Simulation summary

formula & symmetry & system & method & remark & result & observed \\
\hline
monoclinic Ba$_2$Sr$_3$Ca$_4$ & C2/m & - & r²SCAN & - & shortest distance between two atoms 3.968 Å & - \\
rhombohedral Cd$_5$Zn$_2$Se$_3$Te$_4$ & R3m & Sb incorporated on the Se sublattice (Sb$_{\mathrm{Se}}$) (site 2 of 3), 1 in 9 & r²SCAN+D4 & doubtful & net spin moment of the cell 0.199 μB; largest spin moment on one atom 0.023 μB & - \\
Hf3Ge3N8 & C2 & Al substituting for Ge (site 1 of 2), 1 in 6 & DD-RSH-CAM & - & theoretical gap between filled and empty levels 0.000 eV; net spin moment of the cell 1 μB; largest spin moment on one atom 0.265 μB & - \\
monoclinic Co$_2$Pd$_5$Ni$_4$ & P2/m & Zn incorporated on the Co sublattice (Zn$_{\mathrm{Co}}$), 1 in 6 & PBEsol & - & lattice constant a 6.607 Å; lattice constant b 2.604 Å; lattice constant c 8.154 Å; mean distance from the doped site to its 11 nearest neighbours 2.493 Å; change in volume per atom 0.476 % & - \\
orthorhombic Sr$_2$CdAs$_2$ & Cmc2$_1$ & neutral Cd vacancy (V$_{\mathrm{Cd}}$), 30-atom cell, from the pure elements & PET-OMat-S+D3(BJ) (machine-learned potential) & - & defect formation energy 2.15 eV & - \\
trigonal Sc$_3$As$_2$S & P-3m1 & (10-10) surface plane, 16.3 Å film & WC & - & theoretical band gap 0.00 eV & - \\
orthorhombic CaCu$_2$GaGe & Imm2 & (0 1 0) surface plane, 12.2 Å film & r²SCAN+SOC & doubtful: it includes the strain energy of another functional's geometry & surface energy 1.19 J/m2 & - \\
monoclinic CaBiO$_2$Cl & P2$_1$/m & (0 1 0) surface plane, 8.2 Å film & HSE06 & - & surface energy 0.51 J/m2 & - \\
tetragonal YCoSi & P4/nmm & Hf incorporated on the Y sublattice (Hf$_{\mathrm{Y}}$), 1 in 8 & LDA & - & density of states within about 0.4 eV of the Fermi level 0.849 states/eV per atom & - \\
tetragonal Pd$_{12}$Zn$_3$Bi & P4/mmm & Cu incorporated on the Zn sublattice (Cu$_{\mathrm{Zn}}$) (site 2 of 2), 1 in 6 & AM05 & - & density of states within about 0.4 eV of the Fermi level 0.786 states/eV per atom & - \\
orthorhombic Ru$_3$Ga$_2$Al & Cmmm & - & PBEsol+DMFT & - & theoretical band gap 0.00 eV & - \\
trigonal Sr$_3$Ga$_3$Ge$_2$TaO$_{14}$ & P321 & Pb incorporated on the Ga sublattice (Pb$_{\mathrm{Ga}}$), 1 in 6 & BLYP & doubtful: it includes the strain energy of another functional's geometry & substitution energy 3.17 eV & - \\
tetragonal SnSi$_2$As$_4$ & P-42m & Bi incorporated on the Sn sublattice (Bi$_{\mathrm{Sn}}$), 1 in 4 & r²SCAN & - & lattice constant a 5.403 Å; lattice constant c 5.793 Å; mean distance from the doped site to its 4 nearest neighbours 2.777 Å; change in volume per atom 1.252 % & - \\
monoclinic Ge$_2$SnClF$_7$ & Cm & - & r²SCAN+rVV10 & - & mean electron mass 1.02 m_e & - \\
tetragonal Hf$_2$RuZn & P4/mmm & (1 1 0) surface plane, 11.4 Å film & HSE06 & doubtful: it includes the strain energy of another functional's geometry & surface energy 1.96 J/m2 & - \\
CaIrO3-type manganese metagermanate & - & - & r²SCAN & not the ground state & largest spin moment on one atom 4.543 μB & MnGeO3 (orthopyroxene (enstatite type), Pbca): ordered moment 4.27 μB (for Mn, 4.2 K, first Mn sublattice, neutron diffraction) \\